{"formula": "alpha-alumina", "case": "Tc(Al) defect, q = +1, S = 3/2, approximately C3 symmetry", "xc": "PBEsol on HSE06 geometries", "net spin on all the Al atoms [electrons]": 0.07, "net spin on all the O atoms [electrons]": 0.71, "net spin on all the Tc atoms [electrons]": 2.22}